With PBEsol, on the structure from HSE06, we obtain for CdMg₃S₄ [Pmn2₁] an electronic permittivity in PBEsol of 4.56.